{"compound": "V_O in amorphous In-Ga-Zn-O (In:Ga:Zn = 1:4:1 at. ratio)", "system": "structure 4, 174 atoms per cell", "method": "HSE06 (relaxed in HSE06) + transition-state theory with r2SCAN prefactors", "remark": "a learned potential made the glass; not checked against measurements", "activation energy of diffusion for the defect in the +2 charge state, 100–400 °C [eV]": 1.04, "log₁₀(D₀ / cm² s⁻¹) for charge state +2, 100–400 °C": -0.9}
{"compound": "hydrogen interstitial (H_i) in a-In-Ga-Zn-O with In:Ga:Zn = 2:1:1", "system": "structure 4, 171 atoms per cell", "method": "DD-PBE0 + transition-state theory with r2SCAN prefactors", "remark": "a learned potential made the glass; the activation energy is too high, to judge by measurements", "activation energy of diffusion for the defect in the +1 charge state, 100–400 °C [eV]": 0.98, "log₁₀(D₀ / cm² s⁻¹) for charge state +1, 100–400 °C": -3.0}
{"compound": "hydrogen interstitial (H_i) in a-In-Ga-Zn-O with In:Ga:Zn = 1:1:2", "system": "structure 2, 162 atoms per cell", "method": "r2SCAN + transition-state theory", "remark": "a learned potential made the glass; the activation energy is too high, to judge by measurements", "activation energy of diffusion for the defect in the +1 charge state, 100–400 °C [eV]": 0.94, "log₁₀(D₀ / cm² s⁻¹) for charge state +1, 100–400 °C": -3.0}
{"compound": "interstitial H in amorphous InGaZnO4 of low density (4.75 g/cm³)", "system": "168-atom sample no. 1", "method": "r2SCAN + transition-state theory", "remark": "a learned potential made the glass; the activation energy is too high, to judge by measurements", "activation energy of diffusion for the defect in the +1 charge state, 100–400 °C [eV]": 1.02, "log₁₀(D₀ / cm² s⁻¹) for charge state +1, 100–400 °C": -2.1}
{"compound": "V_O in a-In-Zn-O (In:Zn = 1:5)", "system": "structure 1, 150 atoms per cell", "method": "DD-PBE0 + transition-state theory with r2SCAN prefactors", "remark": "a learned potential made the glass; not checked against measurements; corrected for the glass's own relaxation", "activation energy of diffusion for the defect in the +2 charge state, 100–400 °C [eV]": 1.17, "log₁₀(D₀ / cm² s⁻¹) for charge state +2, 100–400 °C": -0.6}
{"compound": "interstitial H in amorphous In-Zn oxide (In:Zn = 1:3)", "system": "153-atom sample no. 6", "method": "HISS + transition-state theory with r2SCAN prefactors", "remark": "a learned potential made the glass; the activation energy is too high, to judge by measurements; the highest saddle's energy is only estimated", "activation energy of diffusion for the defect in the +1 charge state, 100–400 °C [eV]": 1.36, "log₁₀(D₀ / cm² s⁻¹) for charge state +1, 100–400 °C": -1.8}
{"compound": "H at an interstitial site in amorphous In-Ga oxide (In:Ga = 1:1 at. ratio)", "system": "structure 5, 180 atoms per cell", "method": "HSE06 + transition-state theory with r2SCAN prefactors", "remark": "a learned potential made the glass; the activation energy is too high, to judge by measurements", "activation energy of diffusion for the defect in the +1 charge state, 100–400 °C [eV]": 1.36, "log₁₀(D₀ / cm² s⁻¹) for charge state +1, 100–400 °C": -0.6}
{"compound": "hydrogen interstitial (H_i) in a-In-Ga-Zn-O with In:Ga:Zn = 10:1:1", "system": "structure 5, 177 atoms per cell", "method": "r2SCAN + transition-state theory", "remark": "a learned potential made the glass; the activation energy is too high, to judge by measurements", "activation energy of diffusion for the defect in the +1 charge state, 100–400 °C [eV]": 1.21, "log₁₀(D₀ / cm² s⁻¹) for charge state +1, 100–400 °C": -1.3}
{"compound": "V_O in a-In-Zn-O (In:Zn = 1:2)", "system": "structure 7, 156 atoms per cell", "method": "HSE06 + transition-state theory with r2SCAN prefactors", "remark": "a learned potential made the glass; not checked against measurements; the highest saddle's energy is only estimated", "activation energy of diffusion for the defect in the +2 charge state, 100–400 °C [eV]": 1.15, "log₁₀(D₀ / cm² s⁻¹) for charge state +2, 100–400 °C": -1.4}
{"compound": "interstitial H in amorphous In-Sn oxide (In:Sn = 9:1)", "system": "153-atom sample no. 5", "method": "HSE06 + transition-state theory with r2SCAN prefactors", "remark": "a learned potential made the glass; the activation energy is too high, to judge by measurements", "activation energy of diffusion for the defect in the +1 charge state, 100–400 °C [eV]": 1.03, "log₁₀(D₀ / cm² s⁻¹) for charge state +1, 100–400 °C": -2.6}
{"compound": "hydrogen interstitial (H_i) in a-In-Ga-Zn-O with In:Ga:Zn = 1:1:4", "system": "averaged over samples", "method": "HSE06 + transition-state theory with r2SCAN prefactors", "remark": "a learned potential made the glass; the activation energy is too high, to judge by measurements", "activation energy of diffusion for the defect in the +1 charge state, 100–400 °C [eV]": 1.17}
{"compound": "an O vacancy in amorphous In-Ga oxide (In:Ga = 2:1)", "system": "mean over samples", "method": "HSE06 + transition-state theory with r2SCAN prefactors", "remark": "a learned potential made the glass; not checked against measurements", "activation energy of diffusion for the defect in the +2 charge state, 100–400 °C [eV]": 1.31}
{"compound": "V_O in amorphous In-Ga-Zn-O (In:Ga:Zn = 2:1:2 at. ratio)", "system": "structure 5, 161 atoms per cell", "method": "HISS + transition-state theory with r2SCAN prefactors", "remark": "a learned potential made the glass; not checked against measurements; corrected for the glass's own relaxation", "activation energy of diffusion for the defect in the +2 charge state, 100–400 °C [eV]": 1.68, "log₁₀(D₀ / cm² s⁻¹) for charge state +2, 100–400 °C": -1.5}
{"compound": "hydrogen interstitial (H_i) in a-In-Ga-Zn-O with In:Ga:Zn = 3:2:1", "system": "structure 1, 174 atoms per cell", "method": "HISS + transition-state theory with r2SCAN prefactors", "remark": "a learned potential made the glass; the activation energy is too high, to judge by measurements", "activation energy of diffusion for the defect in the +1 charge state, 100–400 °C [eV]": 1.35, "log₁₀(D₀ / cm² s⁻¹) for charge state +1, 100–400 °C": -1.9}
{"compound": "V_O in amorphous In-Ga-Zn-O (In:Ga:Zn = 3:1:1 at. ratio)", "system": "averaged over samples", "method": "HISS + transition-state theory with r2SCAN prefactors", "remark": "a learned potential made the glass; not checked against measurements", "activation energy of diffusion for the defect in the +2 charge state, 100–400 °C [eV]": 1.51}
{"compound": "an O vacancy in amorphous In-Zn oxide (In:Zn = 5:1)", "system": "174-atom sample no. 6", "method": "HSE06 + transition-state theory with r2SCAN prefactors", "remark": "a learned potential made the glass; not checked against measurements", "activation energy of diffusion for the defect in the +2 charge state, 100–400 °C [eV]": 1.28, "log₁₀(D₀ / cm² s⁻¹) for charge state +2, 100–400 °C": -1.1}
{"compound": "V_O in a-Ga-Zn-O (Ga:Zn = 1:2)", "system": "structure 3, 156 atoms per cell", "method": "r2SCAN + transition-state theory", "remark": "a learned potential made the glass; not checked against measurements; corrected for the glass's own relaxation", "activation energy of diffusion for the defect in the +2 charge state, 100–400 °C [eV]": 1.21, "log₁₀(D₀ / cm² s⁻¹) for charge state +2, 100–400 °C": -1.4}
{"compound": "an O vacancy in amorphous In-Ga oxide (In:Ga = 3:1)", "system": "180-atom sample no. 1", "method": "HSE06 (relaxed in HSE06) + transition-state theory with r2SCAN prefactors", "remark": "a learned potential made the glass; not checked against measurements", "activation energy of diffusion for the defect in the +2 charge state, 100–400 °C [eV]": 1.32, "log₁₀(D₀ / cm² s⁻¹) for charge state +2, 100–400 °C": -2.0}
{"compound": "interstitial H in amorphous In-Ga oxide (In:Ga = 1:2)", "system": "180-atom sample no. 5", "method": "HSE06 (relaxed in HSE06) + transition-state theory with r2SCAN prefactors", "remark": "a learned potential made the glass; the activation energy is too high, to judge by measurements", "activation energy of diffusion for the defect in the +1 charge state, 100–400 °C [eV]": 1.31, "log₁₀(D₀ / cm² s⁻¹) for charge state +1, 100–400 °C": -0.7}
{"compound": "hydrogen interstitial (H_i) in a-In-Ga-Zn-O with In:Ga:Zn = 1:2:1", "system": "structure 1, 171 atoms per cell", "method": "HSE06 (relaxed in HSE06) + transition-state theory with r2SCAN prefactors", "remark": "a learned potential made the glass; the activation energy is too high, to judge by measurements", "activation energy of diffusion for the defect in the +1 charge state, 100–400 °C [eV]": 1.38, "log₁₀(D₀ / cm² s⁻¹) for charge state +1, 100–400 °C": -0.5}
{"compound": "V_O in a-In-Zn-O (In:Zn = 1:1)", "system": "structure 2, 162 atoms per cell", "method": "HSE06 + transition-state theory with r2SCAN prefactors", "remark": "a learned potential made the glass; not checked against measurements", "activation energy of diffusion for the defect in the +2 charge state, 100–400 °C [eV]": 1.31, "log₁₀(D₀ / cm² s⁻¹) for charge state +2, 100–400 °C": -2.6}
{"compound": "V_O in amorphous In-Ga-Zn-O (In:Ga:Zn = 2:3:1 at. ratio)", "system": "averaged over samples", "method": "r2SCAN + transition-state theory", "remark": "a learned potential made the glass; not checked against measurements", "activation energy of diffusion for the defect in the +2 charge state, 100–400 °C [eV]": 1.53}
{"compound": "interstitial H in amorphous Ga-Zn oxide (Ga:Zn = 5:1)", "system": "174-atom sample no. 5", "method": "HSE06 + transition-state theory with r2SCAN prefactors", "remark": "a learned potential made the glass; the activation energy is too high, to judge by measurements", "activation energy of diffusion for the defect in the +1 charge state, 100–400 °C [eV]": 1.14, "log₁₀(D₀ / cm² s⁻¹) for charge state +1, 100–400 °C": -2.0}
{"compound": "H at an interstitial site in amorphous Ga-Zn oxide (Ga:Zn = 1:1 at. ratio)", "system": "structure 8, 162 atoms per cell", "method": "r2SCAN + transition-state theory", "remark": "a learned potential made the glass; the activation energy is too high, to judge by measurements", "activation energy of diffusion for the defect in the +1 charge state, 100–400 °C [eV]": 1.00, "log₁₀(D₀ / cm² s⁻¹) for charge state +1, 100–400 °C": -2.2}
{"compound": "O vacancy in a-Ga2O3", "system": "structure 8, 180 atoms per cell", "method": "HSE06 + transition-state theory with r2SCAN prefactors", "remark": "a learned potential made the glass; not checked against measurements", "activation energy of diffusion for the defect in the +2 charge state, 100–400 °C [eV]": 1.32, "log₁₀(D₀ / cm² s⁻¹) for charge state +2, 100–400 °C": -2.2}
{"compound": "an O vacancy in amorphous In-Zn oxide (In:Zn = 2:1)", "system": "168-atom sample no. 7", "method": "HSE06 + transition-state theory with r2SCAN prefactors", "remark": "a learned potential made the glass; not checked against measurements; corrected for the glass's own relaxation", "activation energy of diffusion for the defect in the +2 charge state, 100–400 °C [eV]": 1.18, "log₁₀(D₀ / cm² s⁻¹) for charge state +2, 100–400 °C": -1.9}
{"compound": "H interstitial defect in amorphous In2O3", "system": "structure 1, 180 atoms per cell", "method": "HISS + transition-state theory with r2SCAN prefactors", "remark": "a learned potential made the glass; the activation energy is too high, to judge by measurements", "activation energy of diffusion for the defect in the +1 charge state, 100–400 °C [eV]": 1.08, "log₁₀(D₀ / cm² s⁻¹) for charge state +1, 100–400 °C": -2.3}
{"compound": "hydrogen interstitial (H_i) in a-In-Ga-Zn-O with In:Ga:Zn = 1:3:6", "system": "averaged over samples", "method": "DD-PBE0 + transition-state theory with r2SCAN prefactors", "remark": "a learned potential made the glass; the activation energy is too high, to judge by measurements", "activation energy of diffusion for the defect in the +1 charge state, 100–400 °C [eV]": 1.16}
{"compound": "V_O in amorphous In-Ga-Zn-O (In:Ga:Zn = 5:1:3 at. ratio)", "system": "averaged over samples", "method": "r2SCAN + transition-state theory", "remark": "a learned potential made the glass; not checked against measurements", "activation energy of diffusion for the defect in the +2 charge state, 100–400 °C [eV]": 1.34}
{"compound": "V_O in a-In-Ga-O (In:Ga = 1:5)", "system": "structure 4, 180 atoms per cell", "method": "DD-PBE0 + transition-state theory with r2SCAN prefactors", "remark": "a learned potential made the glass; not checked against measurements; corrected for the glass's own relaxation", "activation energy of diffusion for the defect in the +2 charge state, 100–400 °C [eV]": 1.28, "log₁₀(D₀ / cm² s⁻¹) for charge state +2, 100–400 °C": -0.8}
{"compound": "hydrogen interstitial (H_i) in a-In-Ga-Zn-O with In:Ga:Zn = 4:1:1", "system": "structure 7, 174 atoms per cell", "method": "HSE06 + transition-state theory with r2SCAN prefactors", "remark": "a learned potential made the glass; the activation energy is too high, to judge by measurements; corrected for the glass's own relaxation", "activation energy of diffusion for the defect in the +1 charge state, 100–400 °C [eV]": 1.05, "log₁₀(D₀ / cm² s⁻¹) for charge state +1, 100–400 °C": -1.3}
{"compound": "V_O in amorphous In-Ga-Zn-O (In:Ga:Zn = 3:1:2 at. ratio)", "system": "structure 7, 168 atoms per cell", "method": "r2SCAN + transition-state theory", "remark": "a learned potential made the glass; not checked against measurements", "activation energy of diffusion for the defect in the +2 charge state, 100–400 °C [eV]": 1.47, "log₁₀(D₀ / cm² s⁻¹) for charge state +2, 100–400 °C": -2.4}